{"compound": "Si-O• centre near the interface of SiO₂ on Si(001), model 4", "system": "3.1 Å into a-SiO₂ from interface 2, E_F = E_VBM(Si), H₂ molecule reference", "method": "HSE06", "remark": "one site in one model; not checked against measurements", "formation energy from the H-passivated site (charge -1) [eV]": 2.28}
{"compound": "dissociation step *SiClCH₃ → *CH₃ + *SiCl on the (111) facet of Ir", "method": "harmonic transition-state theory on optB88-vdW//rev-vdW-DF2", "remark": "the same calculation in rev-vdW-DF2 missed its lab check on barriers", "log10 of the forward rate constant in s⁻¹ (200 °C)": 5.3, "log10 of the forward rate constant in s⁻¹ (300 °C)": 6.6, "log10 of the forward rate constant in s⁻¹ (400 °C)": 7.4, "log10 of the backward rate constant in s⁻¹ (300 °C, per site at unit coverages)": 5.9}
{"compound": "amorphous In-Ga-Zn oxide (In:Ga:Zn = 2:1:1)", "system": "O atom (bonded to 1 In, 1 Ga and 1 Zn; 2.80 Å from the defect) at an O vacancy (charge +2; the missing O was bonded to 4 In; nearest metals In at 2.1 Å, In at 2.5 Å, In at 2.6 Å, In at 2.7 Å and Zn at 3.6 Å)", "method": "r2SCAN", "remark": "such values missed their lab check; a learned potential made the glass", "quadrupole coupling C_Q of ¹⁷O [MHz]": 3.69, "field-gradient asymmetry η": 0.21}
{"compound": "silicon(IV) oxide", "space_group": "P3₁21, No. 152", "system": "α-quartz phase, sheared on the (0001) plane in the [1̄21̄0] direction, remaining stresses relaxed to zero", "method": "PBEsol", "remark": "the structure may change to another form before the highest stress; the indices depend on the axes' setting, which may be turned 180° about c from the usual one; past the first instability in r2SCAN", "true shear stress (at 24.5% shear strain) [GPa]": 11.6, "true shear stress (at 25.4% shear strain) [GPa]": 11.4, "true shear stress (at 26.2% shear strain) [GPa]": 10.9, "true shear stress (at 28% shear strain) [GPa]": 9.92}
{"compound": "amorphous phase of In-Ga-Zn-O with 2:1:2 cation stoichiometry", "system": "O atom (neighbours Ga at 1.87 Å (which has 4 O), Ga at 1.88 Å (4 O), Zn at 2.16 Å (5 O); 1.51 Å from the defect) at an O vacancy (charge +2; the missing O was bonded to 2 In, 1 Ga and 1 Zn; nearest metals Zn at 1.9 Å, Ga at 2.0 Å, In at 2.4 Å, In at 2.6 Å and Ga at 3.3 Å)", "method": "HSE06 ΔSCF on r2SCAN geometries", "remark": "not checked against measurements; a learned potential made the glass; without the cell's charged background, about 0.2 eV higher per unit of positive charge", "core-level O 1s binding-energy shift (relative to its element's mean in the defect-free film) [eV]": 0.70}
{"compound": "InGaZnO₄ (amorphous, quench rate = 3 K/ps)", "system": "In atom (neighbours O at 2.04, 2.09, 2.12, 2.17 and 2.22 Å; H at 2.45 Å; nearest metal Zn at 2.91 Å; 2.45 Å from the defect) at interstitial H (charge 0; as H on metal; nearest metals Zn at 1.7 Å, In at 2.4 Å, Ga at 2.5 Å, Ga at 2.6 Å and In at 3.0 Å)", "method": "r2SCAN", "remark": "a learned potential made the glass; this method's Ga and In couplings were 30 to 70% too small in two measured radicals; the isotropic part lacks core polarization; this form is never the stable one in HSE06", "isotropic ¹¹⁵In hyperfine coupling [MHz]": -116, "principal ¹¹⁵In hyperfine value (smallest in size) [MHz]": -113, "principal ¹¹⁵In hyperfine value (middle in size) [MHz]": -114, "principal ¹¹⁵In hyperfine value (largest in size) [MHz]": -120}
{"compound": "gas-phase dissociation Co(EtCp)H⁺ (rearranged) → Co(EtCp)⁺ + H", "method": "ωB97M-V//ωB97X-D3(BJ)", "remark": "not checked against measurements", "dissociation energy at 0 K [eV]": 2.32}
{"compound": "amorphous phase of In-Ga-Zn-O with 1:3:2 cation stoichiometry", "system": "Zn atom (bonded to 4 O at 1.92 to 2.03 Å), sample 7, generated by quenching, no defect introduced", "method": "r2SCAN", "remark": "such values missed their lab check; a learned potential made the glass", "quadrupole coupling C_Q of ⁶⁷Zn [MHz]": 24.8, "field-gradient asymmetry η": 0.24}
{"compound": "reaction of adsorbed N(CH₃)₂ with adsorbed CH₃OH to form adsorbed HN(CH₃)₂ and CH₃O on Mo(111)", "method": "harmonic transition-state theory on optB88-vdW//rev-vdW-DF2", "remark": "the same calculation in rev-vdW-DF2 missed its lab check on barriers", "log10 of the forward rate constant in s⁻¹ (200 °C, per site at unit coverages)": 10.3, "log10 of the forward rate constant in s⁻¹ (300 °C, per site at unit coverages)": 10.7, "log10 of the forward rate constant in s⁻¹ (400 °C, per site at unit coverages)": 11.0, "log10 of the backward rate constant in s⁻¹ (300 °C, per site at unit coverages)": 6.2}
{"compound": "surface reaction Ta(CH₃CH(CH₂)CH₃)F₄(ads) + H(ads) → TaF₄(ads) + CH₃CH(CH₃)CH₃(ads) on aluminum-terminated Al₃Ta(110)", "method": "rev-vdW-DF2", "remark": "this method missed its lab check; a lower minimum lies just before the saddle", "activation barrier from the separately adsorbed reactants [eV]": 0.30}
{"compound": "Pca2_1 ZrO₂:(Al,Si) with 6.25% Al and 3.12% Si on the cation sublattice and 1.56% charge-compensating V_O on the O sublattice", "system": "fully relaxed, one Zr₂₉Al₂SiO₆₃ special quasirandom structure (SQS), single-domain, x_1 along the long axis and x_3 along P, with P referenced to fluorite", "method": "PBEsol", "remark": "not checked against measurements; the polar phase is strongly distorted", "piezoelectric constant d33 [pm/V]": -2.6, "piezoelectric constant d31 [pm/V]": -0.5, "piezoelectric constant d32 [pm/V]": -4.1, "piezoelectric constant d15 [pm/V]": -9.3, "piezoelectric constant d24 [pm/V]": 15.4, "piezoelectric constant d33,f of a clamped film (along c) [pm/V]": -4.38}
{"compound": "elemental ruthenium", "space_group": "Fm3̄m, No. 225", "system": "1/2[11̄0](110) slip", "method": "PBEsol on r2SCAN geometries", "remark": "not checked against measurements", "unstable stacking fault energy (relaxed only along the normal) [mJ/m²]": 1538}